DFT results

chalcopyrite magnesium silicon diphosphide (I-42d), (110) facet, 16.2 Å thin film by LDA (remark: doubtful: it includes the strain energy of another functional's geometry) -> surface formation energy 1.00 J/m^2
tetragonal ordered PbSe0.5S0.5 (P4/mmm) by PET-OMAD-S (machine-learned potential) -> Hill shear modulus 23.62 GPa, Hill-averaged Young's modulus 61.23 GPa, excess enthalpy over a mechanical mixture of Fm-3m PbSe and Fm-3m PbS 11.08 meV/atom, Poisson's ratio (Hill) 0.296, aggregate compressional wave velocity VP 3.183 km/s, transverse elastic wave velocity in the polycrystal 1.713 km/s
monoclinic TiSnS4 (C2/m), 2D sheet, thickness of 3 layers by PBE+D3(BJ) -> cleavage energy Ecl 0.43 J/m^2
rhombohedral GeCSi6 (R3) by r2SCAN (remark: doubtful: it includes the strain energy of another functional's geometry) -> excess enthalpy over a mechanical mixture of R-3 GeSi3 and R-3 CSi3 92.71 meV/atom
orthorhombic TiNbO4 (Cmmm) by LDA -> DOS within ~0.2 eV of EF 0.550 states/eV per atom
Zr2Ag, thin film exposing the (001) face, around 12 angstroms thick, outermost zirconium swapped out for titanium by WC -> net magnetic moment μ 0.63 Bohr magnetons per atom
orthorhombic Al3P2As (Imm2), (010) facet, 5.9 Å thin film by PBE -> ionization energy 5.35 eV
zinc-blende cadmium(II) selenide (F-43m) by bond-order (force field) -> highest Gamma-point phonon wavenumber of the calculated cell 227.3 cm⁻¹
monoclinic ZrSiC2 (Cm) by r²SCAN+rVV10 -> calculated bandgap 0.70 eV
monoclinic Ni3In2Bi2 (C2/m) by SevenNet-l3i5 (machine-learned potential) -> Hill shear modulus 24.88 GPa, Hill-averaged Young's modulus 68.29 GPa, Poisson's ratio (Hill) 0.372, aggregate compressional wave velocity VP 3.516 km/s, transverse elastic wave velocity in the polycrystal 1.586 km/s, elastic-constant Debye temperature TD 197.0 K
trigonal ordered CdS0.5Se0.5 (P3m1), (11-20) facet, 8.6 Å thin film by PBE+D3(BJ) -> ionization energy 5.97 eV
GaS (gallium monosulfide), 2D sheet by HSE06@PBE -> electron affinity (EA) 3.50 eV